PBEsol gives randomly distributed Ta_Ru substitutional defects in ruthenium (space group P6₃/mmc) (defect-to-lattice-site ratio 6.2:100) a root-mean-square displacement of the atoms from their lattice sites of 0.04 Å and a largest principal strain against the perfect crystal at equal volume (in any cell, uncertain by up to 2 points) of 0.2 %.
PBEsol gives randomly distributed Cl_Mo substitutional defects in molybdenum (space group Im3̄m) (defect-to-lattice-site ratio 12.0:100) (remark: many defects may have changed form on relaxing) a root-mean-square displacement of the atoms from their lattice sites of 0.24 Å and a largest principal strain against the perfect crystal at equal volume (in any cell, uncertain by up to 2 points) of 0.5 %.
PBEsol predicts that randomly placed interstitial O atoms in Ni3Al (space group Pm-3m) (5.8 per 100 lattice sites, begun with parallel moments) has a root-mean-square displacement of the atoms from their lattice sites of 0.10 Å, a largest principal strain against the perfect crystal at equal volume (in any cell, uncertain by up to 2 points) of 0.3 %, a mean number of Al neighbors of an interstitial of 2 and a mean number of Ni neighbors of an interstitial of 4.
PBEsol gives randomly placed Pd atoms on Ir sites in Ir (space group Fm-3m) (2.9 per 100 lattice sites) a root-mean-square displacement of the atoms from their lattice sites of 0.01 Å and a largest principal strain against the perfect crystal at equal volume (in any cell, uncertain by up to 2 points) of 0.1 %.